DFT results

Within r²SCAN, a Zn atom (bonded to 4 O; 3.24 Å from the defect) at interstitial H (charge -1; as a hydroxyl; nearest metals Zn at 2.5 Å, Ga at 2.6 Å, Zn at 2.6 Å, Ga at 2.8 Å and In at 2.8 Å) in amorphous InGaZnO$_{4}$ cooled from the melt at 270 K/ps (remark: not checked against measurements; a learned potential made the glass; it may ionize in a larger cell; metals trap two of the electrons, and in HSE06 such forms are almost never as stable as charge +1; without the cell's charged background, about 0.2 eV higher per unit of positive charge; with the core hole its sign may differ) is found to have a Zn 1s binding energy shift in the initial-state approximation, relative to the Zn mean in the pristine film of -0.25 eV and a defect-induced initial-state shift in the Zn 1s binding energy of the same atom of -0.13 eV.

Within r²SCAN, a Zn atom (bonded to 4 O; 3.10 Å from the defect) at interstitial H (charge -1; as a hydroxyl; nearest metals Ga at 2.5 Å, In at 2.7 Å, Ga at 2.8 Å, In at 3.0 Å and Zn at 3.1 Å) in amorphous oxide with a metal composition of In:Ga:Zn = 1:1:2 (remark: not checked against measurements; a learned potential made the glass; the structure isn't a minimum in HSE06; metals trap two of the electrons, and in HSE06 such forms are almost never as stable as charge +1; includes a lasting rearrangement of the glass; without the cell's charged background, about 0.2 eV higher per unit of positive charge; with the core hole its sign may differ) is found to have a Zn 1s binding energy shift in the initial-state approximation, relative to the Zn mean in the pristine film of 0.20 eV and a defect-induced initial-state shift in the Zn 1s binding energy of the same atom of 0.32 eV.

A Zn atom (bonded to 4 O; to 5 O without the defect; 3.80 Å from the defect) at an O vacancy holding one H (charge +1; as H on metal; the missing O was bonded to 1 In, 1 Ga and 1 Zn; nearest metals Zn at 1.8 Å, Ga at 2.0 Å, In at 2.7 Å, Zn at 3.3 Å and Zn at 3.4 Å) in amorphous oxide with a metal composition of In:Ga:Zn = 5:1:6 was studied in r²SCAN (remark: not checked against measurements; a learned potential made the glass; without the cell's charged background, about 0.2 eV higher per unit of positive charge; with the core hole its sign may differ), where its Zn 1s binding energy shift in the initial-state approximation, relative to the Zn mean in the pristine film equals 0.21 eV and its defect-induced initial-state shift in the Zn 1s binding energy of the same atom equals 0.26 eV.

Within r²SCAN, a Zn atom (bonded to 4 O; 3.69 Å from the defect) at an O vacancy holding two H (charge +2; as one H on metal and a hydroxyl; the missing O was bonded to 3 In; nearest metals In at 2.1 Å, In at 2.2 Å, In at 2.9 Å, Zn at 3.5 Å and In at 3.6 Å) in amorphous In-Zn oxide (In:Zn = 1:5) (remark: not checked against measurements; a learned potential made the glass; without the cell's charged background, about 0.2 eV higher per unit of positive charge; with the core hole its sign may differ) is found to have a Zn 1s binding energy shift in the initial-state approximation, relative to the Zn mean in the pristine film of 0.34 eV and a defect-induced initial-state shift in the Zn 1s binding energy of the same atom of 0.12 eV.

A Zn atom (bonded to 4 O; 3.84 Å from the defect) at an O vacancy holding two H (charge 0; as two H on metals; the missing O was bonded to 1 Ga and 2 Zn; nearest metals Zn at 1.8 Å, Zn at 1.9 Å, Ga at 2.4 Å, Zn at 3.3 Å and Ga at 3.3 Å) in amorphous In-Ga-Zn oxide (In:Ga:Zn = 1:1:4) was studied in r²SCAN (remark: not checked against measurements; a learned potential made the glass; with the core hole its sign may differ), where its Zn 1s binding energy shift in the initial-state approximation, relative to the Zn mean in the pristine film equals 0.26 eV and its defect-induced initial-state shift in the Zn 1s binding energy of the same atom equals -0.06 eV.

Within r²SCAN, a Zn atom (bonded to 4 O; 2.79 Å from the defect) at interstitial H (charge -1; as a hydroxyl; nearest metals Zn at 2.4 Å, Zn at 2.5 Å, Zn at 2.6 Å, Zn at 2.8 Å and Ga at 2.8 Å) in gallium zinc oxide (amorphous, 2 Ga per 1 Zn) (remark: not checked against measurements; a learned potential made the glass; metals trap two of the electrons, and in HSE06 such forms are almost never as stable as charge +1; includes a lasting rearrangement of the glass; without the cell's charged background, about 0.2 eV higher per unit of positive charge; with the core hole its sign may differ) is found to have a Zn 1s binding energy shift in the initial-state approximation, relative to the Zn mean in the pristine film of -0.20 eV and a defect-induced initial-state shift in the Zn 1s binding energy of the same atom of 0.04 eV.

A Zn atom (bonded to 4 O; to 5 O without the defect; 2.33 Å from the defect) at interstitial H (charge -1; as H on metal; nearest metals Zn at 1.6 Å, Zn at 1.8 Å, Zn at 2.3 Å, Zn at 3.1 Å and In at 3.3 Å) in indium zinc oxide (amorphous, 1 In per 2 Zn) was studied in r²SCAN (remark: not checked against measurements; a learned potential made the glass; usually not the lowest form at this charge; includes a lasting rearrangement of the glass; without the cell's charged background, about 0.2 eV higher per unit of positive charge; with the core hole its sign may differ), where its Zn 1s binding energy shift in the initial-state approximation, relative to the Zn mean in the pristine film equals 0.10 eV and its defect-induced initial-state shift in the Zn 1s binding energy of the same atom equals 0.32 eV.

Within r²SCAN, a Zn atom (bonded to 5 O; 3.46 Å from the defect) at interstitial H (charge -1; as H on metal; nearest metals In at 1.8 Å, In at 1.9 Å, Ga at 3.1 Å, Ga at 3.3 Å and In at 3.3 Å) in amorphous oxide with a metal composition of In:Ga:Zn = 10:1:1 (remark: not checked against measurements; a learned potential made the glass; usually not the lowest form at this charge; includes a lasting rearrangement of the glass; without the cell's charged background, about 0.2 eV higher per unit of positive charge; with the core hole its sign may differ) is found to have a Zn 1s binding energy shift in the initial-state approximation, relative to the Zn mean in the pristine film of -0.46 eV and a defect-induced initial-state shift in the Zn 1s binding energy of the same atom of -0.06 eV.

Within r²SCAN, a Zn atom (bonded to 4 O; 3.42 Å from the defect) at an O vacancy (charge 0; the missing O was bonded to 1 In, 1 Ga and 1 Zn; nearest metals Ga at 1.4 Å, Zn at 2.0 Å, In at 2.0 Å, In at 3.3 Å and Zn at 3.4 Å) in amorphous oxide with a metal composition of In:Ga:Zn = 2:3:1 (remark: not checked against measurements; a learned potential made the glass; with the core hole its sign may differ) is found to have a Zn 1s binding energy shift in the initial-state approximation, relative to the Zn mean in the pristine film of 0.06 eV and a defect-induced initial-state shift in the Zn 1s binding energy of the same atom of -0.07 eV.

Within r²SCAN, a Zn atom (bonded to 4 O; 3.25 Å from the defect) at an O vacancy holding one H (charge -1; as H on metal; the missing O was bonded to 3 In and 1 Zn; nearest metals In at 2.2 Å, In at 2.2 Å, Zn at 2.3 Å, In at 2.3 Å and Ga at 3.2 Å) in amorphous oxide with a metal composition of In:Ga:Zn = 4:2:3 (remark: not checked against measurements; a learned potential made the glass; it may ionize in a larger cell; metals trap two of the electrons, and in HSE06 such forms are almost never as stable as charge +1; without the cell's charged background, about 0.2 eV higher per unit of positive charge; with the core hole its sign may differ) is found to have a Zn 1s binding energy shift in the initial-state approximation, relative to the Zn mean in the pristine film of 0.26 eV and a defect-induced initial-state shift in the Zn 1s binding energy of the same atom of -0.03 eV.

Within r²SCAN, a Zn atom (bonded to 4 O; 3.64 Å from the defect) at interstitial H (charge +1; as a hydroxyl; nearest metals Ga at 2.4 Å, Ga at 2.6 Å, In at 2.6 Å, Ga at 2.8 Å and Ga at 2.9 Å) in amorphous oxide with a metal composition of In:Ga:Zn = 1:4:1 (remark: not checked against measurements; a learned potential made the glass; includes a lasting rearrangement of the glass; without the cell's charged background, about 0.2 eV higher per unit of positive charge; with the core hole its sign may differ) is found to have a Zn 1s binding energy shift in the initial-state approximation, relative to the Zn mean in the pristine film of -0.17 eV and a defect-induced initial-state shift in the Zn 1s binding energy of the same atom of 0.09 eV.

A Zn atom (bonded to 4 O; 3.07 Å from the defect) at interstitial H (charge -1; as H on metal; nearest metals Zn at 1.6 Å, In at 1.9 Å, In at 2.9 Å, Zn at 3.1 Å and In at 3.5 Å) in indium zinc oxide (amorphous, 5 In per 1 Zn) was studied in r²SCAN (remark: not checked against measurements; a learned potential made the glass; usually not the lowest form at this charge; without the cell's charged background, about 0.2 eV higher per unit of positive charge; with the core hole its sign may differ), where its Zn 1s binding energy shift in the initial-state approximation, relative to the Zn mean in the pristine film equals 0.05 eV and its defect-induced initial-state shift in the Zn 1s binding energy of the same atom equals 0.18 eV.

A Zn atom (bonded to 4 O; 3.98 Å from the defect) at interstitial H (charge -1; as H on metal; nearest metals Zn at 1.6 Å, Zn at 1.8 Å, Ga at 2.8 Å, Ga at 2.9 Å and Ga at 3.1 Å) in gallium zinc oxide (amorphous, 1 Ga per 2 Zn) was studied in r²SCAN (remark: not checked against measurements; a learned potential made the glass; usually not the lowest form at this charge; without the cell's charged background, about 0.2 eV higher per unit of positive charge; with the core hole its sign may differ), where its Zn 1s binding energy shift in the initial-state approximation, relative to the Zn mean in the pristine film equals 0.07 eV and its defect-induced initial-state shift in the Zn 1s binding energy of the same atom equals -0.01 eV.

Within r²SCAN, a Zn atom (bonded to 4 O; 3.40 Å from the defect) at an O vacancy holding one H (charge +1; as H on metal; the missing O was bonded to 1 Ga and 3 Zn; nearest metals Zn at 1.5 Å, Zn at 2.1 Å, Zn at 2.1 Å, Ga at 2.4 Å and Zn at 3.4 Å) in amorphous Ga-Zn oxide (Ga:Zn = 1:5) (remark: not checked against measurements; a learned potential made the glass; without the cell's charged background, about 0.2 eV higher per unit of positive charge; with the core hole its sign may differ) is found to have a Zn 1s binding energy shift in the initial-state approximation, relative to the Zn mean in the pristine film of -0.30 eV and a defect-induced initial-state shift in the Zn 1s binding energy of the same atom of 0.01 eV.

Within r²SCAN, a Zn atom (bonded to 4 O; 2.49 Å from the defect) at interstitial H (charge +1; as a hydroxyl; nearest metals Zn at 2.3 Å, Zn at 2.4 Å, Zn at 2.5 Å, Zn at 2.8 Å and Zn at 3.2 Å) in gallium zinc oxide (amorphous, 1 Ga per 1 Zn) (remark: not checked against measurements; a learned potential made the glass; without the cell's charged background, about 0.2 eV higher per unit of positive charge; with the core hole its sign may differ) is found to have a Zn 1s binding energy shift in the initial-state approximation, relative to the Zn mean in the pristine film of 0.15 eV and a defect-induced initial-state shift in the Zn 1s binding energy of the same atom of 0.48 eV.

Within r²SCAN, a Zn atom (bonded to 4 O; 3.68 Å from the defect) at interstitial H (charge -1; as H on metal; nearest metals Zn at 1.8 Å, Zn at 1.9 Å, In at 2.1 Å, Zn at 2.9 Å and Zn at 3.0 Å) in indium zinc oxide (amorphous, 1 In per 3 Zn) (remark: not checked against measurements; a learned potential made the glass; usually not the lowest form at this charge; without the cell's charged background, about 0.2 eV higher per unit of positive charge; with the core hole its sign may differ) is found to have a Zn 1s binding energy shift in the initial-state approximation, relative to the Zn mean in the pristine film of 0.21 eV and a defect-induced initial-state shift in the Zn 1s binding energy of the same atom of -0.04 eV.